Simulation summary

compound & symmetry & method & magnetic moment [μ_B/atom] \\
\hline
KSi₂BO₆ & P1 & DFT-r2SCAN & 0.0 \\